{"compound": "wurtzite gallium mononitride", "system": "lithium–iron complex (Liᵢ–Fe_{Ga}), in its lowest form at each charge", "method": "DD-r2SCAN", "remark": "not checked against measurements", "lowest principal value of the elastic dipole (positive if it expands the crystal) (charge +1, Fermi level at the valence band top) [eV]": 5.1, "middle principal value of the elastic dipole (positive if it expands the crystal) (charge +1, Fermi level at the valence band top) [eV]": 9.0, "highest principal value of the elastic dipole (positive if it expands the crystal) (charge +1, Fermi level at the valence band top) [eV]": 9.2}
{"compound": "Ge(100)-(2×1):Cl with one Cl per dimer Ge atom", "system": "one impact of a neutral 25 eV Ar atom, incident along the normal, aimed at a point 0.1 Å from the highest atom, which is Cl, on a line that passes 0.10 Å from Cl 2.0 Å above the top and 0.69 Å from Ge at the top, slab at 0 K", "method": "r2SCAN molecular dynamics", "remark": "not checked against measurements; not converged with the k-mesh; one trajectory, not a mean", "number of the slab's bonds left broken (between the atoms that remain, after relaxing)": 6, "number of new bonds in the slab (between the atoms that remain, after relaxing)": 5}